Computed values

Task: estimate the r2SCAN meta-GGA result for BaMg₅Cu₂ intermetallic (Immm, orthorhombic).
Answer: width of hyperbolic range 0.00 eV and mean interband ε2 from 800 to 2500 nm 39

Q: What does r2SCAN meta-GGA give for HfAuZn₂ intermetallic (Cmcm, orthorhombic)?
A: The width of hyperbolic range is 0.00 eV and the mean interband ε2 from 800 to 2500 nm is 31.

Q: What does r2SCAN meta-GGA give for CaLaZn₃ intermetallic (Cmcm, orthorhombic)?
A: The width of hyperbolic range is 0.00 eV and the mean interband ε2 from 800 to 2500 nm is 42.

Task: estimate the r2SCAN meta-GGA result for LaMg₄Ru intermetallic (Pmma, orthorhombic).
Answer: width of hyperbolic range 0.00 eV and mean interband ε2 from 800 to 2500 nm 37

Q: What does r2SCAN meta-GGA give for BaPdGa intermetallic (Pbcm, orthorhombic)?
A: The width of hyperbolic range is 0.00 eV and the mean interband ε2 from 800 to 2500 nm is 29.

Q: What does r2SCAN meta-GGA give for the thallium copper selenide TlCu₂Se₂ (I4/mmm, tetragonal)?
A: The width of hyperbolic range is 0.23 eV and the mean interband ε2 from 800 to 2500 nm is 6.9.

Task: estimate the r2SCAN meta-GGA result for Ba₄Mg intermetallic (I4/mmm, tetragonal).
Answer: width of hyperbolic range 0.00 eV and mean interband ε2 from 800 to 2500 nm 27

Q: What does r2SCAN meta-GGA give for LaMg₂Al intermetallic (Cmcm, orthorhombic)?
A: The width of hyperbolic range is 0.00 eV and the mean interband ε2 from 800 to 2500 nm is 40.

Q: What does r2SCAN meta-GGA give for MgZn₅Ga₂ intermetallic (Immm, orthorhombic)?
A: The width of hyperbolic range is 0.00 eV and the mean interband ε2 from 800 to 2500 nm is 53.

Q: What does r2SCAN meta-GGA give for Nb5ZnSb2 (I4/mcm)?
A: The width of hyperbolic range is 0.00 eV and the mean interband ε2 from 800 to 2500 nm is 44.

Task: estimate the r2SCAN meta-GGA result for Ta₄Nb₃Rh intermetallic (P4/mmm, tetragonal).
Answer: width of hyperbolic range 0.00 eV and mean interband ε2 from 800 to 2500 nm 57

Task: estimate the r2SCAN meta-GGA result for Ca₃Mg₄Pt₄ intermetallic (Immm, orthorhombic).
Answer: width of hyperbolic range 0.00 eV and mean interband ε2 from 800 to 2500 nm 37